Calculations on a (100)-oriented SnAg2CaS4 surface in I-42m (12.2 Å thick film) with r2SCAN meta-GGA yield an E_vac − E_VBM of 5.86 eV.

Calculations on In5Sb3S3 in Pmm2 with TM yield a photon energy at which the absorption coefficient reaches 10 μm⁻¹ of 1.737 eV, a reflectivity at 589 nm of 33.99 %, a real part of the complex refractive index at 589 nm of 3.601, an optical constant k at λ = 589 nm of 0.806, a real part of the complex refractive index at 193 nm of 1.046 and an optical constant k at λ = 193 nm of 1.801.

With HISS, we obtain for the (100) surface of K2CdSnS4 in I-4 (7.2 Å film) a computed minimum vertical band gap of 3.429 eV.

Calculations on a (100)-oriented ZnSb2 surface in P2_1/c (9.8 Å thick film) with HSEsol+SOC (remark: doubtful: it includes the strain energy of another functional's geometry) yield a specific surface energy of 0.30 J/m2.

With DFT (PBEsol), we obtain for Cd substituting for In in RuIn2 in P4/mmm (1 in 16) a ΔE_sub of 0.29 eV.

Calculations on a Ga-for-Sn substitution in SnPbS2 in P-1 (substituted fraction x = 1/8) with HSE06 hybrid DFT yield a computed energy gap between occupied and unoccupied states of 0.000 eV.

Calculations on Mg3ZnS4 in Fmm2 with r²SCAN50 yield a computed Eg of 6.76 eV.

Calculations on Ga2InAlO6 in P3_1 with r2SCAN meta-GGA yield a mean atomic volume of 14.3 Å3/atom.